First-principles data

a free-standing (100) film of 2 cation layers cut from α-PbO2-type (Pbcn) GeO2, indexed on a 4.3 × 5.3 × 4.8 Å cell, bare | r2SCAN+rVV10 (remark: not checked against measurements; the film left that phase as it relaxed, and what it became depends on the search) | excess stress per face along the cell's 4.77 Å edge (positive if tensile): -7.23 N/m | excess stress per face perpendicular to the cell's 4.77 Å edge (positive if tensile): -1.79 N/m | magnitude of the shear excess stress per face along the cell's 4.77 Å edge: 0.00 N/m